First-principles data

InGaZnO$_4$ in the amorphous state, Ga atom (bonded to 4 O; 3.15 Å from the defect) at an O vacancy (charge +2; the missing O was bonded to 1 Ga and 2 Zn; nearest metals Zn at 2.2 Å, Ga at 2.5 Å, Zn at 2.8 Å, Ga at 3.1 Å and Ga at 3.5 Å); r2SCAN (remark: such values missed their lab check; a learned potential made the glass); ⁷¹Ga quadrupolar coupling constant C_Q -28.2 MHz; EFG asymmetry parameter η 0.47
one Al atom on free-standing monolayer 1H-MoS2 with one S vacancy in the upper face, at 2% biaxial tension; RPBE on r²SCAN+rVV10 geometries (remark: the same calculation in r2SCAN+rVV10 missed its lab check); maximum binding energy over all sites, relative to the free atom (positive = bound) 2.30 eV; penetration transition-state energy vs. free atom 0.93 eV; energy of the most strongly bound site measured from the adatom state on the pristine sheet -1.01 eV; energy change from an adatom on the pristine sheet to the transition state for crossing the sheet 2.22 eV
aqueous-phase [GeCl$_4$(OH)(H$_2$O)]−, geometry: octahedral, multiplicity: 1; B3LYP-D4/C-PCM with no outer waters; length of the shortest Ge–Cl bond 2.277 Å; longest Ge–Cl bond distance 2.344 Å; Ge–OH bond length 1.840 Å; d(Ge–OH2) 2.238 Å
gaseous RhH(CO)4, name: tetracarbonylhydridorhodium; ωB97M-V//ωB97X-D3(BJ); ground state multiplicity M 1
gaseous SiF4(py), name: tetrafluoro(pyridine)silicon; binary-encounter-Bethe (BEB) theory on Hartree-Fock orbitals with an ωB97M-V threshold (remark: not checked against measurements); Maxwellian-averaged ionization rate coefficient at an electron temperature of 2 eV 1.4e-16 m³/s; Maxwellian-averaged ionization rate coefficient at an electron temperature of 3 eV 1.4e-15 m³/s; Maxwellian-averaged ionization rate coefficient at an electron temperature of 5 eV 1.2e-14 m³/s; Maxwellian-averaged ionization rate coefficient at an electron temperature of 10 eV 7.9e-14 m³/s
gas-phase dissociative electron attachment e⁻ + SnMe(OH)2 → SnMe(OH)⁻ + OH; CCSD(T)//ωB97X-D3(BJ) (remark: not checked against measurements); minimum energy thermochemically required for the reaction at 0 K 1.80 eV
CH3C(O)NCH2 adsorbed on Ru(0001); detailed balance with unit sticking on optB88-vdW//rev-vdW-DF2 (remark: the same calculation in rev-vdW-DF2 missed its lab check on binding energies); log10 of the desorption rate constant in s⁻¹ at 200 °C -10.8; log10 of the desorption rate constant in s⁻¹ at 300 °C -5.6; log10 of the desorption rate constant in s⁻¹ at 400 °C -1.9
polar o-phase (Pca21) HfO$_2$ (010) film with 4 layers of metal ions and vacuum on both sides, polar axis along c, 2 H$_2$O adsorbed on each surface per 26 Å² cell; PBEsol on r²SCAN+rVV10 geometries (remark: not checked against measurements; sensitive to the arrangement of H); magnitude of the vacuum potential step across the slab 0.00 eV
ordered Hf$_{0.5}$Zr$_{0.5}$O$_2$ [P-1, no. 2], Cr replacing Zr, alloy with an ordered atomic arrangement; DD-RSH-CAM (remark: this method missed its lab check on levels); ZPL for capture of a valence-band hole (initial charge state -2) 5.00 eV; lattice relaxation energy for hole capture by the -2 charge state 2.26 eV; ⟨ħω⟩ (h⁺ capture, initial q = -2) 50 meV; Huang–Rhys factor (lower bound) for hole capture in the -2 charge state 45.5; crossing-point barrier for nonradiative multiphonon hole capture by the center in charge state -2 0.82 eV; free-to-bound emission peak (radiative hole capture, initial q = -2) 2.73 eV
Mo(110) (clean surface), bis(tert-butylimido)bis(dimethylamido)molybdenum adsorbed on a full inhibitor layer of acetylacetone (enol) (bound by Hacac → C5H7O2* + ½ H2; 3.3 per nm²), less one molecule per cell,, A = 1.54 nm² per cell; r²SCAN+rVV10 (remark: not checked against measurements); non-dissociative adsorption energy (negative if bound) -0.96 eV
one Hf atom on free-standing monolayer 1H-TaS2 with one Ta vacancy; RPBE on rev-vdW-DF2 geometries (remark: the same calculation in r2SCAN+rVV10 missed its lab check); maximum binding energy over all sites, relative to the free atom (positive = bound) 11.80 eV; penetration transition-state energy vs. free atom -8.07 eV; energy of the most strongly bound site measured from the adatom state on the pristine sheet -5.51 eV; energy change from an adatom on the pristine sheet to the transition state for crossing the sheet -1.77 eV
CoSi$_2$(111) without adsorbates, its outer trilayer consisting of one Co plane between two Si planes, surface Si atom (bonded to 3 Co and 2 Si, and to Cl and Ti of the adsorbate; level with the adsorbate-free surface's top heavy atom; one of 2 alike) beside intact adsorbed TiCl4, areal coverage of 0.91 per square nanometer; r²SCAN on r²SCAN+rVV10 geometries (remark: at best metastable, as a reacted form is lower); ground-state Bader charge of Si 0.83 e; Q$_{Bader}$ of Si (final state, incl. core-hole charge) -0.11 e
bare Cu(111), reaction RuO4 → RuO4* (between the inhibitors) at a full inhibitor layer of benzotriazole (bound by benzotriazole → C6H4N3* + ½ H2; 4.7 per nm²), less one molecule per cell,, 1.48 nm² cell, gas at 10 Pa; transition-state theory on r²SCAN+rVV10 (remark: not checked against measurements; from a constrained structure, not a true saddle; the adsorbed precursor is ionized, so this holds only at about one per cell; the inhibitors move aside, over an unknown barrier; the top may be a constrained point on the way into the layer; with estimated vibrations); Arrhenius activation energy of the surface reaction starting from the adsorbed state at 250 °C 0.27 eV; log10 A (s⁻¹), reaction from the adsorbed state, 250 °C 12.1; common logarithm of the forward reaction rate coefficient (per second, from the adsorbed state) at 250 °C 9.4
CH$_2$OH adsorbed on the Al/Ir-terminated IrAl(110) surface; rev-vdW-DF2 (remark: this method missed its lab check); formation energy w.r.t. CH$_4$(g) + H$_2$O(g) + H$_2$(g) 0.71 eV
NbPSe [Immm, no. 71], r2SCAN-optimized geometry with lattice parameters a < b < c; HSE06; mean Fermi velocity v$_F$ 4.95 ×10⁵ m/s
gas-phase protolysis Ru(EtCp)(dmpd) + HI → Ru(EtCp)I + Hdmpd, Hdmpd: 2,4-dimethyl-1,3-pentadiene, dmpd: 2,4-dimethylpentadienyl; PW6B95-D3(BJ)//ωB97X-D3(BJ) (remark: the same calculation in ωB97M-V missed its lab check on activation energies; a far lower saddle may exist); 298 K enthalpy of the transition structure for elementary step 2 of 2 on the singlet PES relative to infinitely separated reactants 3.3 kJ mol⁻¹
Bi-doped orthorhombic Pbcn HfO$_2$ with 6.25% of cation sites doped and charge-compensating O vacancies on 1.56% of O sites, zero stress, one Hf$_{30}$Bi$_2$O$_{63}$ special quasirandom structure (SQS); PBEsol (remark: not checked against measurements); E − E_Pca2_1 59.1 meV per formula unit
a-SiO$_2$ (4.1 OH/nm²), reaction [C4H10O2Si]H* + Hf(NMe2)4 → [C4H10O2Si]Hf(NMe2)3* + HNMe2 (Hf(NMe2)4 = tetrakis(dimethylamido)hafnium) at a full inhibitor layer of butyltrihydroxysilane (bound by Si(nBu)(OH)3 + H* → SiC4H11O2* + H2O; 2.8 per nm²), less one molecule per cell,, A = 1.45 nm² per cell; rev-vdW-DF2//r²SCAN+rVV10 (remark: not checked against measurements; one patch of a glass that a learned potential made; the slab has a lower form); final-state energy with products adsorbed, relative to reactants at infinite separation -2.27 eV; ΔE$_r$ for non-interacting reactants going to non-interacting products -1.29 eV
(Li, Ta)-codoped w-GaN with Li on 8.33% and Ta on 8.33% of cation sites, zero stress, one Ga$_{40}$Li$_4$Ta$_4$N$_{48}$ special quasirandom structure (SQS); r²SCAN+rVV10 (remark: not checked against measurements); cell parameter a 3.218 Å; unit-cell dimension along the c axis 5.167 Å
aqueous cleavage of the Si-Si bond of SiH2(OH)-SiH2PH2 (a cluster model of phosphorus-doped silicon) by water, +3 explicit H2O, pure H2O, direct, no adduct; PBE0-D3(BJ)/SMD//B3LYP-D4 (remark: this method missed its lab check); Gibbs energy of activation at 25 °C taken as the largest increase from the reactants or any preceding minimum 102.6 kJ mol⁻¹; log₁₀(k$_{TST}$/s⁻¹) per bond (pure H₂O, 25 °C) -5.2
gas-phase reaction InF3(py) → InF3 + pyridine, py: pyridine; a collision-limit estimate on r²SCAN-D4//PBE0-D3(BJ) (remark: not checked against measurements); upper-limit estimate of log10(k$_∞$ / s⁻¹) at T = 200 °C 0.1; upper-limit estimate of log10(k$_∞$ / s⁻¹) at T = 300 °C 3.1; upper-limit estimate of log10(k$_∞$ / s⁻¹) at T = 400 °C 5.2
gaseous WFCl, name: chlorofluorotungsten; B2GP-PLYP-D3(BJ)//ωB97X-D3(BJ) (remark: not checked against measurements; includes a large, rough spin-orbit shift; a ground state's spin is unsure); IE_v 8.38 eV
a-Al$_2$O$_3$ (7.2 OH/nm²), reaction BuPO3H2 → O2P(OH)Bu* + H* (by O-H scission; BuPO3H2 = butylphosphonic acid), A = 1.11 nm², P = 10 Pa; transition-state theory on rev-vdW-DF2//r²SCAN+rVV10 (remark: this method missed its lab check on sticking probabilities; one patch of a glass that a learned potential made; other bonds change too; the product can fall back, so it assumes a further step that takes 1 s; the slab has a lower form; with estimated vibrations); log10 of the net turnover frequency in s⁻¹ at 150 °C, neglecting competing reactions -2.1; log10 of the net turnover frequency in s⁻¹ at 250 °C, neglecting competing reactions -1.3; log10 of the net turnover frequency in s⁻¹ at 350 °C, neglecting competing reactions -0.8; log10 of the net turnover frequency in s⁻¹ at 450 °C, neglecting competing reactions -1.8
indium-doped wurtzite AlN (8.33% of cation sites), (0001) film, +3% epitaxial strain, one Al$_{44}$In$_4$N$_{48}$ SQS supercell; PBEsol (remark: the same calculation in r2SCAN+rVV10 missed its lab check); electronic dielectric constant in the basal plane 4.88; ε∞ (E ∥ c) 5.06